Computed values

Task: estimate the r2SCAN+rVV10 result for LiBa4Sb3O12 (space group #229).
Answer: magnetic moment per atom 0.00 μB per atom